DFT results

Within MACE-MPA-0 (machine-learned potential), intermetallic CrFeCo$_{4}$ in P-1 is found to have a VRH shear modulus G of 91.65 GPa, a modulus of elasticity (Hill average) of 236.8 GPa, a highest Gamma-point phonon wavenumber of the calculated cell of 241.7 cm^-1, an alloy formation enthalpy from the Cmcm parent compounds CrCo$_{2}$ and FeCo$_{2}$ of 10.79 meV atom⁻¹, a Poisson's ratio from the Hill-averaged bulk and shear moduli of 0.292 and a polycrystalline longitudinal sound velocity of 5.984 km s⁻¹.

intermetallic Fe$_{4}$CoAl in P4/mmm was studied in r²SCAN+rVV10, where its electronic DOS in a window of about ±0.2 eV centered on the Fermi energy equals 0.559 states/eV per atom, its degree of spin polarisation around E$_{F}$ equals -44.34 % and its highest spin moment of any atom equals 2.912 μ_B.

A Cd-for-Ti substitution (site 1 of 2) in La$_{2}$Ti$_{2}$SiO$_{9}$ in C2/m (1 in 4) was studied in HSE06 hybrid DFT, where its substitution energy E$_{sub}$ equals 11.3 eV.

The (100) face of YMnNiGe$_{2}$ (yttrium manganese nickel germanide) in I-4m2 (6.0 Å film) was studied in HSE06 hybrid DFT (remark: doubtful), where its degree of spin polarisation around E$_{F}$ equals 5.57 %.

an intermetallic Ba$_{3}$Sr$_{2}$Ca(100) slab in Cmmm (16.6 Å film) was studied in HSE06 hybrid DFT (remark: doubtful: it includes the strain energy of another functional's geometry), where its surface formation energy equals 0.3 J/m2.

A Ge-for-Ga substitution (next to 12 Ga) in intermetallic AgGa$_{7}$ in Fm-3m (1 in 28) was studied in r2SCAN meta-GGA (remark: doubtful), where its electronic DOS in a window of about ±0.4 eV centered on the Fermi energy equals 0.377 states/eV per atom.

A neutral Rh vacancy in intermetallic MgZr$_{2}$Rh in P4mm (32-atom cell, from the pure elements) was studied in TPSS (remark: doubtful: it includes the strain energy of another functional's geometry), where its defect formation energy equals 2.2 eV.

Mg₂GaAlIn₂O₈ in Cm, no. 8 was studied in r2SCAN meta-GGA, where its enthalpy of formation equals -2.4 eV atom⁻¹.

an intermetallic LaAu$_{2}$ZnGa(100) slab in I-4m2 (8.6 Å film) was studied in r2SCAN meta-GGA, where its avg. NN distance r$_{NN}$ equals 2.677 Å, its extent of the slab's atomic coordinates along the surface normal equals 6.800 Å and its shortest interatomic distance equals 2.532 Å.

A neutral As vacancy in Ga$_{3}$P$_{2}$As in P6$_{3}$mc (36-atom cell, from the pure elements) was studied in PET-OMat-S (machine-learned potential), where its defect formation energy equals 2.6 eV.

A Pd-for-Rh substitution (site 4 of 4) in intermetallic Ru$_{2}$Rh in P3m1 (25% Pd) was studied in DFT (PBEsol), where its electronic DOS in a window of about ±0.4 eV centered on the Fermi energy equals 0.979 states/eV per atom.

A Co-for-Pd substitution in NbPdSi (niobium palladium silicide) in Pnma (1 in 8) was studied in DFT (PBEsol), where its electronic DOS in a window of about ±0.4 eV centered on the Fermi energy equals 0.579 states/eV per atom.

Within PBEsol+DMFT, Ba2TaRuO6 in P4/mmm is found to have a largest lasting magnetic moment of any d shell in the paramagnetic regime of 0.511 μ_B and a highest instantaneous on-site magnetic moment of the d electrons of 1.355 μ_B.

Within PET-OMat-S (machine-learned potential), Mg2Y3Au2AgIn in Amm2 (remark: doubtful: it relaxed to a cell whose proportions differ from the given one's by over 8%) is found to have an average volume per atom of 23 Å³/atom.

Within r2SCAN meta-GGA, a neutral Y antisite on the In site in intermetallic Y$_{3}$PtAu$_{2}$In$_{3}$ in P31m (27-atom cell) is found to have an electronic DOS in a window of about ±0.4 eV centered on the Fermi energy of 0.489 states/eV per atom.

Within r²SCAN-L, Cu3Au-type Ni$_{3}$In is found to have an electronic DOS in a window of about ±0.4 eV centered on the Fermi energy of 0.897 states/eV per atom, a degree of spin polarisation around E$_{F}$ of -37.71 % and a highest spin moment of any atom of 0.287 μ_B.